DFT results

compound; space group; system; method; remark; result
sinoite (Si2N2O); -; oxygen-on-nitrogen antisite defect (ON), charge 0, spin 1/2, about C1 symmetry, nucleus: O with 2 Si at 1.62 Å, 3.48 Å from the atom with the most spin; r2SCAN on HSE06 geometries; this charge is never the stable one; "quadrupole coupling eQVzz/h of ¹⁷O -5.22 MHz; net spin on the atom (in its Voronoi cell) 0.036 electrons"
gas-phase reaction Ti(NMe2)4(AsH3) → Ti(NMe2)4 + AsH3; -; -; ωB97M-V//PBE0-D3(BJ); "not checked against measurements; a ligand is only loosely held"; "bond dissociation enthalpy at 298 K 12.2 kJ/mol; Gibbs energy of reaction at 298 K and 1 bar -26 kJ/mol; Gibbs energy of reaction at 500 K and 1 bar -54 kJ/mol; Gibbs energy of reaction at 700 K and 1 bar -81 kJ/mol"
hydroxylated α-cristobalite SiO2(101) with 4.9 single silanols per nm²; -; "reaction O-HfCl3* + OH → O-HfCl2(OH)* + Cl (ligand's substitution by a radical; following O-H* + HfCl4 → O-HfCl3* + HCl; the grafted Hf is bonded to one O and one OH of the surface), 1.63 nm² slab cell"; r2SCAN+rVV10; "not checked against measurements; a lower path may exist; an electron probably moves on adsorption; the saddle may be that of another motion; the surface has already gained unpaired spins"; "activation barrier (from the adsorbed state) 0.60 eV; overall barrier (largest rise from any state to a later one, desorption included) 0.96 eV"
Si0.5Ge0.5(100)-(2×1), with one H on each dimer atom; -; "C atom (bonded to 3 H and N; one of 2 alike) of intact adsorbed 1,3-dimethylimidazol-2-ylidene, coverage 0.82 per nm²"; PBEsol ΔSCF on r2SCAN+rVV10 geometries; "one random arrangement of the alloy; at best metastable, as a reacted form is lower; a bond of the surface opens"; core-level C 1s binding energy (from the vacuum level of the adsorbate-free surface, calibrated to one measured line) 291.50 eV
O2_ad → 2 O_ad on Rh(211) with a preadsorbed O layer of 16.9 atoms nm⁻²; -; simulation cell of 1.07 nm² in the surface plane; rev-vdW-DF2; "the layer has a lower arrangement that the search missed; the surface itself rearranges; may include a further rebuilding of the surface; the layer is metastable"; "O-O distance in the transition state (breaking bond) 1.75 Å; magnitude of the transition state's imaginary frequency (rigid slab) 475 cm-1; net Bader charge on the adsorbate in the transition state -0.96 e; zero-point correction to the forward barrier -0.06 eV"
amorphous InGaZnO4 of low density (5.53 g/cm³); -; "Ga atom (neighbours O at 1.83, 1.84, 1.85 and 1.88 Å; nearest metal Ga at 3.06 Å; 2.33 Å from the defect) at interstitial H (charge +1; as a hydroxyl; nearest metals Ga at 2.3 Å, In at 2.8 Å, In at 2.9 Å, In at 3.2 Å and In at 3.3 Å)"; LAK ΔSCF on r2SCAN geometries; "not checked against measurements; a learned potential made the glass; without the cell's charged background, about 0.2 eV higher per unit of positive charge"; core-level Ga 2p binding-energy shift (relative to its element's mean in the defect-free film) 0.24 eV
4H-SiC; P63mc; Ag on C's site, 4H polytype, hexagonal (h) C site, charge +3, no free-carrier scattering, averaged over directions; HSE06 (partly with r2SCAN force constants) + T-matrix and Boltzmann transport; "the same calculation in r2SCAN missed its lab check on dopants that give free carriers; the defect's scattering is probably a little low; from a small supercell, whose images affect the defect strongly"; "lattice thermal conductivity at 300 K (1e17 defects/cm³) 467 W/(m K); lattice thermal conductivity at 300 K (1e18 defects/cm³) 444 W/(m K); lattice thermal conductivity at 300 K (1e19 defects/cm³) 357 W/(m K); lattice thermal conductivity at 300 K (1e20 defects/cm³) 151 W/(m K)"
Cu; Fm-3m; interstitial O paired with Rh substituting for Cu, supercell of 108 sites, pair distance 3.06 Å, 3 shared host neighbours, O with 6 neighbouring Cu; r2SCAN; -; shortest O-Cu distance 1.96 Å
ZnSe; F-43m; 1/6[11-2](111) slip, glide set, free-electron concentration of 10×10²⁰ cm⁻³; HSE06 on r2SCAN geometries; not checked against measurements; "unstable stacking fault energy (relaxed only along the normal) 698 mJ/m²; fault energy after the whole slip (relaxed only along the normal) 24.8 mJ/m²"
gas-phase reaction Ba(NEt2)2 → Ba(NEt2) + NEt2; -; -; a collision-limit estimate on ωB97M-V//PBE0-D3(BJ); not checked against measurements; "log10 of an upper bound on the high-pressure rate constant in s⁻¹ (200 °C) -10.5; log10 of an upper bound on the high-pressure rate constant in s⁻¹ (300 °C) -5.2; log10 of an upper bound on the high-pressure rate constant in s⁻¹ (400 °C) -1.5"
isolated Ir adatom on the clean (001) surface of tetragonal β-Mo2N-type W2N; -; with any surface reaction taken into account; PBEsol; "the same calculation in r2SCAN+rVV10 missed its lab check; it reacts with the surface, and a lower structure may well be missing; the surface is metastable, as it has a lower form"; binding energy against the free atom (positive if bound) 8.27 eV
the reaction Si(CH3)(N(C(CH3)(NCH3))(CH3))* → Me-amd* + SiCH3* on Ru(0001); -; Me-amd: N,N'-dimethylacetamidinate; optB88-vdW//rev-vdW-DF2; the same calculation in rev-vdW-DF2 missed its lab check; activation barrier from the adsorbed reactant 0.24 eV